[HISS] Rh2Cu (I4/mmm), on the lattice of Au2Cu: computed band gap = 0.00 eV